With rev-vdW-DF2, we obtain for ZrMo$_{6}$O$_{20}$ in C2/m, No. 12 a magnetic moment per atom of 0.00 μB per atom.